Computed values

At the r²SCAN+rVV10 level, the (001) surface of NbPt6Ni2 in C2/m (11.5 Å film) shows an electron work function of 5.3 eV.
According to DFT-HSE06, the (010) surface plane of RhBi<sub>2</sub> in P2<sub>1</sub>/c (13.6 Å slab) has an electron work function of 4.3 eV.